DFT results

Q: What does r²SCAN+rVV10 give for GeBr2 [Cmcm]?
A: The net magnetic moment is 0.00 μB per atom.

Q: What does r²SCAN+rVV10 give for skippenite (Bi2TeSe2)?
A: The net magnetic moment is 0.00 μB per atom.

Q: What does r²SCAN+U give for NiB4O7 [Ama2]?
A: The net magnetic moment is 0.00 μB per atom.

Task: estimate the r2SCAN result for Sc4GeS3 [P4/mmm].
Answer: net magnetic moment 0.00 μB per atom

Q: What does r2SCAN give for LiBa3Nb2O5(BO3)2F [Amm2]?
A: The net magnetic moment is 0.00 μB per atom.

Q: What does r2SCAN give for K3Ba4Sb3O [Cmcm]?
A: The net magnetic moment is 0.00 μB per atom.

Task: estimate the r2SCAN result for Zr5Si3O [P6_3/mcm].
Answer: net magnetic moment 0.00 μB per atom

Task: estimate the r²SCANh result for GeWO4 [P-421m].
Answer: net magnetic moment 0.00 μB per atom

Q: What does r²SCAN+rVV10 give for Sn3Ge2Te5 [R3m]?
A: The net magnetic moment is 0.00 μB per atom.

Q: What does r2SCAN give for TlBiNiMnO6 [Pc]?
A: The net magnetic moment is 0.50 μB per atom.

Task: estimate the r²SCAN+rVV10 result for TlAs2O6 [P-31m].
Answer: net magnetic moment 0.00 μB per atom

Task: estimate the r²SCAN+rVV10 result for W3TeSe4S [Cm].
Answer: net magnetic moment 0.00 μB per atom

Task: estimate the r2SCAN result for Ir4Pt4BeSi3 [P-43m].
Answer: net magnetic moment 0.00 μB per atom

Task: estimate the r2SCAN result for ZrTi3N4 [Cmmm].
Answer: net magnetic moment 0.00 μB per atom

Q: What does r²SCAN+rVV10 give for YInTe4 [I4/mcm]?
A: The net magnetic moment is 0.00 μB per atom.

Task: estimate the r²SCAN+rVV10 result for Pd3ZnIn4 [Im-3m].
Answer: net magnetic moment 0.00 μB per atom

Task: estimate the r2SCAN result for BeAu2SiSe4 [I222].
Answer: net magnetic moment 0.00 μB per atom

Q: What does r2SCAN give for IrPdIn2 [P4/mmm]?
A: The net magnetic moment is 0.00 μB per atom.

Q: What does r2SCAN give for TiO2 [C2/m]?
A: The net magnetic moment is 0.00 μB per atom.

Task: estimate the HSE06+D3 result for SnONH [C2/m].
Answer: net magnetic moment 0.00 μB per atom

Q: What does HSE06 give for HgZnS2 [R3m]?
A: The net magnetic moment is 0.00 μB per atom.

Q: What does r²SCAN+rVV10 give for Ba2CdTe3 [Pnma]?
A: The net magnetic moment is 0.00 μB per atom.

Q: What does r²SCAN+rVV10 give for Sb8Se9S3 [P-1]?
A: The net magnetic moment is 0.00 μB per atom.

Task: estimate the r2SCAN result for NiGa [P6/mmm].
Answer: net magnetic moment 0.00 μB per atom